DFT results

We ran DFT-LDA on TaMo [Pm3̄m] and found that its alloy formation energy referenced to the Im3̄m phases of molybdenum and tantalum is -193.8 meV/atom.